the aqueous cleavage of the P-O bond of PO(OH)2-OPO(OH)2 (a cluster model of phosphosilicate glass) by F⁻ (3 extra explicit H2O, [etchant] = 1 M, associative pathway) was studied in ωB97M-V/C-PCM//B3LYP-D4 (remark: this method missed its lab check), where its Gibbs energy barrier at 25 °C (largest rise from the reactants or any minimum reached first) equals 75.2 kJ/mol and its log10 of the Eyring rate per bond in s⁻¹ (25 °C, 1 mol/L of etchant) equals -0.4.
the aqueous oxidation of the Si-H bond of SiH(SiH3)2-H (a cluster model of silicon) by H2O2 with F⁻ (3 further explicit waters, etchant at 1 mol/L, its parts already together, multistep oxidation) was studied in LC-ωPBE-D3(BJ)/SMD//B3LYP-D4 (remark: this method missed its lab check), where its Gibbs energy barrier at 25 °C (largest rise from the reactants or any minimum reached first) equals 148.9 kJ/mol and its log10 of the Eyring rate per bond in s⁻¹ (25 °C, 1 mol/L of preassociated etchant) equals -13.3.
Within PBE0-D3(BJ)/SMD//B3LYP-D4, the aqueous cleavage of the Si-O bond of Si(OPO(OH)2)(OSiH3)2-OSiH3 (a cluster model of SiO2) by H3PO4 (1 M etchant, 3 more waters treated explicitly, associative channel, distinct from the lowest-lying path found) (remark: this method missed its lab check) is found to have a Gibbs energy barrier at 25 °C (largest rise from the reactants or any minimum reached first) of 48.7 kJ/mol.
Si nitride Si-N bond cleavage by HF₂⁻ (Si(OH)₃-N(SiH₃)₂ cluster, aqueous phase) (3 extra explicit H2O, [etchant] = 1 M, associative pathway) was studied in PBE0-D3(BJ)/SMD//B3LYP-D4 (remark: this method missed its lab check; ωB97M-V's Si-N barriers are far below those from measured etch rates), where its Gibbs energy barrier at 25 °C (largest rise from the reactants or any minimum reached first) equals 65.4 kJ/mol and its log10 of the Eyring rate per bond in s⁻¹ (25 °C, 1 mol/L of etchant) equals 1.3.
Within ωB97M-V/C-PCM//B3LYP-D4, HF-induced Si–Si bond scission in the silicon model cluster Si(OH)₃–SiH₃ in the aqueous phase (6 extra explicit H2O, [etchant] = 1 M, associative pathway) (remark: this method missed its lab check) is found to have a Gibbs energy barrier at 25 °C (largest rise from the reactants or any minimum reached first) of 78.1 kJ/mol and a log10 of the Eyring rate per bond in s⁻¹ (25 °C, 1 mol/L of etchant) of -0.9.
Within LC-ωPBE-D3(BJ)/SMD//B3LYP-D4, the oxidation of the Si–Ge bond in the SiGe cluster model Si(GeH₃)(OH)₂-GeH₃ by H₂O₂ in aqueous solution (microsolvated by 3 additional H2O, c(etchant) = 1 mol/L, oxidation in multiple steps) (remark: this method missed its lab check; ωB97M-V's barriers for Ge and SiGe are far above those from measured etch rates) is found to have a Gibbs energy barrier at 25 °C (largest rise from the reactants or any minimum reached first) of 121.7 kJ/mol and a log10 of the Eyring rate per bond in s⁻¹ (25 °C, 1 mol/L of etchant) of -8.5.
the H₃PO₄-facilitated reaction of water with Si(SiH₃)(OH)₂-SiH₃ (a silicon cluster model) that breaks the Si–Si bond in aqueous solution (1 M etchant, 3 more waters treated explicitly, associative channel, distinct from the lowest-lying path found) was studied in LC-ωPBE-D3(BJ)/SMD//B3LYP-D4 (remark: this method missed its lab check), where its Gibbs energy barrier at 25 °C (largest rise from the reactants or any minimum reached first) equals 107.1 kJ/mol.
Within ωB97M-V/SMD//B3LYP-D4, the aqueous cleavage of the Si-O bond of Si(OH)3-OSi(OH)3 (a cluster model of SiO2) by acid hydrolysis with H3O⁺ (1 further explicit water, etchant at 1 mol/L, associative path) (remark: this method missed its lab check; with so few waters the separated reactants lie too high, so the etchant seems too reactive) is found to have a Gibbs energy barrier at 25 °C (largest rise from the reactants or any minimum reached first) of 83.0 kJ/mol, a log10 of the Eyring rate per bond in s⁻¹ (25 °C, 1 mol/L of etchant) of -1.8 and a log10 of the second-order Eyring rate constant per bond in L mol⁻¹ s⁻¹ (25 °C, dilute limit) of -1.8.
Within r2SCAN-D4/SMD//B3LYP-D4, the H₃O⁺-assisted cleavage of the Si–N bond of Si(NH₂)₃-NH₂ (a Si3N4 model cluster) by HF in water (3 extra explicit H2O, [preassociated etchant] = 1 M, associative alternative to the lowest-energy path found) (remark: this method missed its lab check; ωB97M-V's Si-N barriers are far below those from measured etch rates) is found to have a Gibbs energy barrier at 25 °C (largest rise from the reactants or any minimum reached first) of 34.9 kJ/mol.
the attack of H₃PO₄(aq) that breaks the Si–N bond of Si(NH₂)₃-N(SiH₃)₂ (a cluster representing silicon nitride) (1 M etchant, 3 more waters treated explicitly, associative channel, distinct from the lowest-lying path found) was studied in LC-ωPBE-D3(BJ)/SMD//B3LYP-D4 (remark: this method missed its lab check; rough, as a constrained structure stands in for a saddle; ωB97M-V's Si-N barriers are far below those from measured etch rates), where its Gibbs energy barrier at 25 °C (largest rise from the reactants or any minimum reached first) equals 66.2 kJ/mol.
the splitting of Si(OSiH₃)F₂-OSiH₃ (model cluster for SiO₂) at its Si–O bond by the OH⁻ anion together with the N(CH₃)₄⁺ cation in aqueous medium (3 extra explicit H2O, [preassociated etchant] = 1 M, associative alternative to the lowest-energy path found) was studied in r2SCAN-D4/SMD//B3LYP-D4 (remark: this method missed its lab check), where its Gibbs energy barrier at 25 °C (largest rise from the reactants or any minimum reached first) equals 56.1 kJ/mol.
Within r2SCAN-D4/SMD//B3LYP-D4, silicon–carbon bond scission by the OH⁻ ion in water for SiC or SiCO modeled as the cluster Si(CH₂SiH₃)F₂-CH₂SiH₃ (3 extra explicit H2O, [etchant] = 1 M, associative pathway) (remark: this method missed its lab check) is found to have a Gibbs energy barrier at 25 °C (largest rise from the reactants or any minimum reached first) of 113.5 kJ/mol and a log10 of the Eyring rate per bond in s⁻¹ (25 °C, 1 mol/L of etchant) of -7.1.
Within ωB97M-V/SMD//B3LYP-D4, H₃O⁺-mediated Si–N hydrolysis in the SiN_x cluster model Si(NHSiH₃)(NH₂)₂-NHSiH₃ in aqueous acid (1 M etchant, 3 more waters treated explicitly, associative channel, distinct from the lowest-lying path found) (remark: this method missed its lab check; ωB97M-V's Si-N barriers are far below those from measured etch rates) is found to have a Gibbs energy barrier at 25 °C (largest rise from the reactants or any minimum reached first) of 79.0 kJ/mol.
the cleavage of the Si–O bond by aqueous OH⁻ in the Si(OH)₃-OSiH₃ cluster model of SiO₂ (4 extra explicit H2O, [etchant] = 1 M, associative pathway) was studied in LC-ωPBE-D3(BJ)/SMD//B3LYP-D4 (remark: this method missed its lab check), where its Gibbs energy barrier at 25 °C (largest rise from the reactants or any minimum reached first) equals 67.3 kJ/mol and its log10 of the Eyring rate per bond in s⁻¹ (25 °C, 1 mol/L of etchant) equals 1.0.
the aqueous cleavage of the Si-N bond of Si(NHSiH3)3-NH2 (a cluster model of silicon nitride) by HCl (3 further explicit waters, etchant at 1 mol/L, its parts already together, associative path) was studied in ωB97M-V/SMD//B3LYP-D4 (remark: this method missed its lab check; ωB97M-V's Si-N barriers are far below those from measured etch rates), where its Gibbs energy barrier at 25 °C (largest rise from the reactants or any minimum reached first) equals 55.4 kJ/mol and its log10 of the Eyring rate per bond in s⁻¹ (25 °C, 1 mol/L of preassociated etchant) equals 3.1.
Within ωB97M-V/C-PCM//B3LYP-D4, Ge–H bond cleavage in the germanium cluster model GeH(GeH₃)₂-H by OH⁻ in aqueous solution (3 additional explicit waters, etchant concentration 1 mol/L, direct mechanism with no adduct formation, alternative to the lowest-energy path located) (remark: this method missed its lab check; ωB97M-V's barriers for Ge and SiGe are far above those from measured etch rates) is found to have a Gibbs energy barrier at 25 °C (largest rise from the reactants or any minimum reached first) of 130.6 kJ/mol.
Within r2SCAN-D4/SMD//B3LYP-D4, the aqueous cleavage of the Si-O bond of SiF3-OSiH3 (a cluster model of SiO2) by two HF (3 further explicit waters, etchant at 1 mol/L, its parts already together, an alternative to the lowest path found, associative path) (remark: this method missed its lab check) is found to have a Gibbs energy barrier at 25 °C (largest rise from the reactants or any minimum reached first) of 27.4 kJ/mol.
Within DLPNO-CCSD(T)/CBS//B3LYP-D4 plus ωB97M-V/SMD solvation, the aqueous cleavage of the Si-C bond of SiF3-CH3 (a cluster model of a low-k organosilicate) by water (4 further explicit waters, in pure water, an alternative to the lowest path found, associative path) (remark: this method missed its lab check) is found to have a Gibbs energy barrier at 25 °C (largest rise from the reactants or any minimum reached first) of 168.3 kJ/mol.
the aqueous oxidation of the Ge-Si bond of GeH3-SiH3 (a cluster model of SiGe) by peracetic acid (3 further explicit waters, etchant at 1 mol/L, an alternative to the lowest path found, multistep oxidation) was studied in ωB97M-V/C-PCM//B3LYP-D4 (remark: this method missed its lab check; ωB97M-V's barriers for Ge and SiGe are far above those from measured etch rates), where its Gibbs energy barrier at 25 °C (largest rise from the reactants or any minimum reached first) equals 129.0 kJ/mol.
the SiH-NH + HF/H₃O⁺ reaction (aq, Si–N cleavage, corner site of the Si₄(NH)₆ cage model of silicon nitride, other corners bearing H) (extra explicit H2O: 3, etchant: 1 M and preassociated, path: direct, adduct-free, not the lowest found) was studied in r2SCAN-D4/SMD//B3LYP-D4 (remark: this method missed its lab check; ωB97M-V's Si-N barriers are far below those from measured etch rates), where its Gibbs energy barrier at 25 °C (largest rise from the reactants or any minimum reached first) equals 0.0 kJ/mol.
Within DLPNO-CCSD(T)/CBS//B3LYP-D4 plus ωB97M-V/SMD solvation, the aqueous oxidation of the Si-H bond of SiH2F-H by peracetic acid (3 further explicit waters, etchant at 1 mol/L, multistep oxidation) (remark: this method missed its lab check) is found to have a Gibbs energy barrier at 25 °C (largest rise from the reactants or any minimum reached first) of 90.4 kJ/mol and a log10 of the Eyring rate per bond in s⁻¹ (25 °C, 1 mol/L of etchant) of -3.1.
Si–O bond cleavage in Si(OH)F₂-OSiH₃ (a cluster model of SiO₂) by HF together with H₃O⁺ in aqueous solution (3 extra explicit H2O, [preassociated etchant] = 1 M, associative mechanism) was studied in DLPNO-CCSD(T)/CBS//B3LYP-D4 plus ωB97M-V/SMD solvation (remark: this method missed its lab check), where its Gibbs energy barrier at 25 °C (largest rise from the reactants or any minimum reached first) equals 53.6 kJ/mol and its log10 of the Eyring rate per bond in s⁻¹ (25 °C, 1 mol/L of preassociated etchant) equals 3.4.
Within r2SCAN-D4/SMD//B3LYP-D4, the oxidation of the Ga–As bond in the GaAs cluster model Ga(OH)₂(H₂O)-AsH₂ by H₂O₂ in aqueous solution (3 addl. explicit H2O, 1 M etchant, alt. path (not lowest found), stepwise oxidation) (remark: this method missed its lab check; the metal has fewer neighbors than in many solids, so may react far more easily than its film; the metal may hold too few waters; ωB97M-V's barriers on metals are below measured ones) is found to have a Gibbs energy barrier at 25 °C (largest rise from the reactants or any minimum reached first) of 64.2 kJ/mol.
the aqueous cleavage of the Si-O bond of Si(CH(CH3)2)(OH)2-OSiH3 (a cluster model of a low-k film or a silane's monolayer) by water (3 further explicit waters, in pure water, associative path) was studied in r2SCAN-D4/SMD//B3LYP-D4 (remark: this method missed its lab check), where its Gibbs energy barrier at 25 °C (largest rise from the reactants or any minimum reached first) equals 97.5 kJ/mol and its log10 of the Eyring rate per bond in s⁻¹ (25 °C, in pure water) equals -4.3.
Within ωB97M-V/C-PCM//B3LYP-D4, the reaction of Si(OH)₃-OH with H₂SO₄ in water that breaks the Si-O bond (3 extra explicit H2O, [preassociated etchant] = 1 M, associative mechanism) (remark: this method missed its lab check) is found to have a Gibbs energy barrier at 25 °C (largest rise from the reactants or any minimum reached first) of 43.8 kJ/mol and a log10 of the Eyring rate per bond in s⁻¹ (25 °C, 1 mol/L of preassociated etchant) of 5.1.
the aqueous cleavage of the Si-O bond of Si(OH)F2-OSi(OH)3 (a cluster model of SiO2) by HF2⁻ with NH4⁺ (3 further explicit waters, etchant at 1 mol/L, its parts already together, an alternative to the lowest path found, associative path) was studied in ωB97M-V/SMD//B3LYP-D4 (remark: this method missed its lab check), where its Gibbs energy barrier at 25 °C (largest rise from the reactants or any minimum reached first) equals 43.9 kJ/mol.
Within r2SCAN-D4/SMD//B3LYP-D4, the splitting of the Si–Si bond of the SiGe model cluster Si(GeH₃)₂(OH)-SiH₃ with water as both reactant and solvent (direct reaction in pure water with 3 more waters included explicitly, no intermediate adduct) (remark: this method missed its lab check) is found to have a Gibbs energy barrier at 25 °C (largest rise from the reactants or any minimum reached first) of 102.7 kJ/mol and a log10 of the Eyring rate per bond in s⁻¹ (25 °C, in pure water) of -5.2.
Within r2SCAN-D4/SMD//B3LYP-D4, the hydrolysis of the Si–C bond in Si(OH)F₂-CH₂SiH₃ (a cluster model of SiC or SiCO) by water in aqueous solution (associative mechanism in pure water, 3 extra explicit H2O, alternative to the lowest-energy path found) (remark: this method missed its lab check) is found to have a Gibbs energy barrier at 25 °C (largest rise from the reactants or any minimum reached first) of 144.5 kJ/mol.
Within LC-ωPBE-D3(BJ)/SMD//B3LYP-D4, the aqueous cleavage of the Zn-O bond of Zn(OH)(H2O)2-OZn(OH)(H2O)2 (a cluster model of an oxide of In, Ga, Zn or Sn, such as IGZO or ITO) by HF (3 further explicit waters, etchant at 1 mol/L, a path on which the metal first binds the new group) (remark: this method missed its lab check; the metal has fewer neighbors than in many solids, so may react far more easily than its film; the metal may hold too few waters; ωB97M-V's barriers on metals are below measured ones; forms with a further bridge, which can be much lower, were left out) is found to have a Gibbs energy barrier at 25 °C (largest rise from the reactants or any minimum reached first) of 40.1 kJ/mol and a log10 of the Eyring rate per bond in s⁻¹ (25 °C, 1 mol/L of etchant) of 5.8.
Within r2SCAN-D4/SMD//B3LYP-D4, the aqueous cleavage of the Si-F bond of Si(OSiH3)(OH)2-F (a cluster model of fluorinated SiO2) by acid hydrolysis with H3O⁺ (3 further explicit waters, etchant at 1 mol/L, an alternative to the lowest path found, associative path) (remark: this method missed its lab check; probably too high, as the hydronium must stay beside the bond) is found to have a Gibbs energy barrier at 25 °C (largest rise from the reactants or any minimum reached first) of 93.3 kJ/mol.
Within PBE0-D3(BJ)/SMD//B3LYP-D4, the aqueous cleavage of the Si-Si bond of SiH(OSiH3)2-SiH3 (a cluster model of silicon's native oxide) by water (3 further explicit waters, in pure water, associative path) (remark: this method missed its lab check) is found to have a Gibbs energy barrier at 25 °C (largest rise from the reactants or any minimum reached first) of 98.1 kJ/mol and a log10 of the Eyring rate per bond in s⁻¹ (25 °C, in pure water) of -4.4.
Within r2SCAN-D4/SMD//B3LYP-D4, the aqueous cleavage of the In-N bond of [In(OH)3-NH2]⁻ (a cluster model of InN in an alkali) by acid hydrolysis with H3O⁺ (3 additional explicit water molecules, 1 M etchant, hydrolysis) (remark: this method missed its lab check; the metal has fewer neighbors than in many solids, so may react far more easily than its film; the metal may hold too few waters; ωB97M-V's barriers on metals are below measured ones) is found to have a Gibbs energy barrier at 25 °C (largest rise from the reactants or any minimum reached first) of 44.3 kJ/mol and a log10 of the Eyring rate per bond in s⁻¹ (25 °C, 1 mol/L of etchant) of 5.0.